First-principles data

| Formula | Space group | Functional | Remark | ΔH$_{mix}$ from the Fm$\bar{3}$m end members Ca and Pb [meV per atom] |
|---|---|---|---|---|
| tetragonal intermetallic CaPb | P4/mmm | WC | doubtful: it includes the strain energy of another functional's geometry | -593.7 |